## 2-atom Bi cluster on clean Ge(100), p(2×2) asymmetric-dimer reconstruction, lowest-energy structure found, unreacted with the surface
rev-vdW-DF2 results
remark: the same calculation in r2SCAN+rVV10 missed its lab check
average binding energy per atom of the supported cluster, free-atom reference (positive = bound): 3.02 eV

## 4H-SiC, F_C–Sc_Si, 4H polytype, charge -1, spin 1/2, on the hexagonal site of Si and the quasi-cubic site of C, about Cs symmetry, nucleus: Si with 4 C at 1.84 to 1.89 Å, 5.16 Å from the atom with the most spin, mean of 2 alike
hybrid DFT (HSE06) results
remark: the isotropic part lacks core polarization
A_iso(²⁹Si): -8.91 MHz
²⁹Si anisotropic HFCC A_aniso (A∥ = A_iso + 2A_aniso): -0.99 MHz

## o-HfO2 (Pca21), Ti_Hf–Zr_Hf, charge +1, spin 1/2, about C1 symmetry, nucleus: Ti with 7 O at 1.88 to 2.27 Å, part of the defect, 2.15 Å from the atom with the most spin
DD-PBE0 on HSE06 geometries results
remark: a lower, rearranged state exists; the electron may be partly the host's own
Voronoi atomic spin population ρ: -0.036 electrons

## HCl-assisted oxidation by H2O2 in water of the Ge-Si bond in a Ge(SiH3)3-SiH3 cluster representing SiGe, 3 extra explicit H2O, preassociated etchant at 1 mol/L, concerted oxidation
LC-ωPBE-D3(BJ)/SMD//B3LYP-D4 results
remark: this method missed its lab check; the change with temperature is unreliable; ωB97M-V's barriers for Ge and SiGe are far above those from measured etch rates
per-bond log10 TST rate (rate in s⁻¹) for 1 M preassociated etchant at T = 80 °C: -12.3

## monoclinic ZrO2 (P21/c), Zn on Zr's site, charge -1, spin 1/2, about C1 symmetry, nucleus: O with 3 Zr at 2.07 to 2.18 Å, 2.39 Å from the atom with the most spin
r²SCAN on HSE06 geometries results
remark: this charge is never the stable one; in a test radical the isotropic part was over 25% off the all-electron value
isotropic part of the ¹⁷O hyperfine tensor: -38.5 MHz
axial component of the ¹⁷O hyperfine tensor, (A∥ − A_iso)/2: -30.5 MHz

## In-doped rutile TiO2 with 2 In replacing Ti and 1 O vacancy per 16 formula units, most stable of the configurations tested, unstressed, P1 space group
DD-PBE0 on r²SCAN+rVV10 geometries results
remark: not checked against measurements; the rutile cell can't hold a distortion that may lower it
computed band-gap energy: 3.48 eV

## the reaction Rh(MeCp)(chd)* → Rh(chd)* + (MeCp)* on Rh(211) precovered with 7.3 CO per nm², 1.78 nm² cell, chd: 1,3-cyclohexadiene
rev-vdW-DF2 results
remark: this method missed its lab check on clean surfaces' barriers
intrinsic activation energy of the surface step, from the adsorbed reactant: 0.69 eV
transition-state energy relative to the gas-phase reactant: -1.70 eV

## cubic W (Im-3m), random distribution of Ag on the W sublattice, 6.0 defects per 100 lattice sites, static lattice, directionally averaged
PBEsol + Kubo-Greenwood results
remark: spin-orbit coupling, which is left out, would probably raise it
ρ_0: 42.3 uOhm cm
ρ_res/c (c = defect concentration): 7.0 μΩ cm per % of sites

## wurtzite GaN, As_N–Fe_Ga, charge -1, spin 2, about C1 symmetry, nucleus: Ga with 4 N at 1.94 to 1.95 Å, 4.64 Å from the atom with the most spin
DD-PBE0 on HSE06 geometries results
remark: the isotropic part lacks core polarization
isotropic hf interaction constant a of ⁶⁹Ga: 17.3 MHz
Ga-69 dipolar hyperfine constant A_dip (A∥ = A_iso + 2A_dip): 1.04 MHz

## hexagonal Ru (P63/mmc), self-supporting film (orientation (10-10), thickness 1.17 nm), 10 atomic layers thick, both surfaces Ru-terminated and cut 0.78 Å above the subsurface layer, ordered H overlayer of 8.7 atoms nm⁻² on top, T = 300 K, current in the [0001] direction
RPBE on rescaled r²SCAN geometries results
remark: not checked against measurements; functionals differ widely on its moments
Sharvin conductance per unit width: 14.2 G₀/nm
specific ballistic conductance G_b/A: 0.930 ×10¹⁵ S/m²
ballistic conductance per area normalized to the bulk value: 0.564
ratio of electrical conductivity to that of the bulk for a common constant relaxation time: 0.308
percentage of ballistic conductance carried by majority-spin electrons: 51 %
ballistic conductance relative to the clean film along the same crystal direction: 0.851

## pristine MgO(100) surface, reaction Mg* + 2 CH3SH(g) → Mg vacancy holding 2 H + Mg(SCH3)2(g) at a top Mg atom (originally bonded to 5 O), A = 1.41 nm² per surface cell
rev-vdW-DF2//r²SCAN+rVV10 results
remark: r2SCAN+rVV10 missed its lab check on which materials etch
overall energy of reaction per atom etched: 2.74 eV

## Al(CH3)3 adsorbed on Al-terminated RuAl(100) precovered with 5.6 Cl per nm², 1.07 nm² cell
rev-vdW-DF2 results
remark: the search may have missed a lower arrangement of the layer
net atoms-in-molecules (AIM) charge of the adsorbate: -0.22 e
change in surface work function after adsorption: -0.58 eV
upper end of the adsorbate's harmonic vibrational spectrum: 3013 1/cm